Simulation summary

Si: silicon with 1 C and 2 Si added, structure 44aae7 by PBEsol -> E − E_initial 2.12 eV